Computed values

Crystal	Symmetry	System	Theory	Result
BaCaF2Cl2	R-3m	-	DFT (PBE)	harmonic mean of the directional hole effective masses 4.445 m₀
BeO$_{4}$Te	I$\bar{4}$	-	DFT-LDA	harmonic mean of the directional hole effective masses 2.246 m₀
HfO$_{6}$Pb$_{2}$Sn	P4/mmm	-	DFT (PBE)	harmonic mean of the directional hole effective masses 1.701 m₀
trigonal Cl$_{9}$Cs$_{3}$Sb$_{2}$	P321	ε$_{biax}$ = -1.5% in the (11$\bar{2}$0) plane	DFT (PBE)	harmonic mean of the directional hole effective masses 0.931 m₀; strain-induced change in total energy 1.087 meV/atom; avg. in-plane stress (+ = tension) -0.268 GPa